Calculated properties

Task: estimate the GGA-PBE result for substitutional F on the Cl site in tetragonal LaOCl (1 in 8).
Answer: substitution energy -1.50 eV

Task: estimate the GGA-PBE result for substitutional Al on the Ge site (site 1 of 2) in monoclinic SnZrGe₂Si₂N₈ (space group No. 6) (1 in 6).
Answer: substitution energy -1.31 eV

Task: estimate the r2SCAN+rVV10 result for substitutional Sn on the Sb site in paraelectric SbSI (1 in 8) (remark: doubtful: it includes the strain energy of another functional's geometry).
Answer: substitution energy 0.22 eV

Task: estimate the DFT-LDA result for substitutional Ga on the Sn site in tetragonal ordered Si₀.₅Ge₀.₂₅Sn₀.₂₅ (space group No. 115) (under +2% of biaxial strain in the (001) plane, 1 in 8) (remark: doubtful: it includes the strain energy of another functional's geometry).
Answer: substitution energy 0.01 eV

Q: What does r2SCAN+rVV10 give for substitutional I on the Se site (site 2 of 4) in hexagonal NbW₃Se₈ (space group No. 187) (1 in 24)?
A: The substitution energy is 1.69 eV.

Q: What does PET-OMat-S (machine-learned potential) give for substitutional Se on the S site (next to 3 Mo) in hexagonal MoZrS₄ (space group No. 187) (1 in 16) (remark: doubtful: it includes the strain energy of another functional's geometry)?
A: The substitution energy is 0.14 eV.

Task: estimate the rev-vdW-DF2 result for substitutional In on the W site (site 3 of 3) in orthorhombic TaW₃S₈ (space group No. 25) (1 in 6).
Answer: substitution energy 4.97 eV

Task: estimate the PBE+D3 result for substitutional Zn on the Ga site in trigonal GaAlSbBi (space group No. 156) (under +0.75% of biaxial strain in the (0001) plane (on the ordered crystal's own axes), 1 in 9) (remark: doubtful: it includes the strain energy of another functional's geometry).
Answer: substitution energy 0.38 eV

Q: What does r²SCAN give for substitutional Li on the Na site in tetragonal NaLaTi₂O₆ (space group No. 121) (1 in 4)?
A: The substitution energy is 0.28 eV.

Task: estimate the MACE-MPA-0 (machine-learned potential) result for Bi substituting for Zn in Li2ZnSnSe4 (space group I-4) (1 in 4).
Answer: substitution energy 1.43 eV

Task: estimate the PET-OMat-S (machine-learned potential) result for substitutional Cl on the S site (site 1 of 2) in monoclinic Cd₃SSe₂ (space group No. 8) (1 in 6).
Answer: substitution energy -0.29 eV

Task: estimate the GGA-PBEsol result for substitutional Bi on the Ge site (site 1 of 2) in monoclinic ordered Ge₀.₄Sn₀.₆ (space group No. 12) (1 in 12).
Answer: substitution energy 0.15 eV

Task: estimate the PET-OMat-S (machine-learned potential) result for S substituting for N (site 4 of 4) in Si2GeN4 (space group P21/m) (1 in 16).
Answer: substitution energy 3.56 eV

Q: What does r²SCAN give for substitutional Zr on the Ta site (6-fold site) in hexagonal Ta₂NbN₃ (space group No. 190) (1 in 12)?
A: The substitution energy is -1.30 eV.

Q: What does DFT-LDA give for substitutional Sn on the Sc site in orthorhombic Sc₂AlN₃ (space group No. 71) (1 in 10) (remark: doubtful: it includes the strain energy of another functional's geometry)?
A: The substitution energy is 5.47 eV.

Q: What does vdW-DF give for substitutional Cd on the In site (next to 3 In and 11 Li) in trigonal Li₅In₄ (space group No. 164) (1 in 16) (remark: doubtful: it includes the strain energy of another functional's geometry)?
A: The substitution energy is -0.09 eV.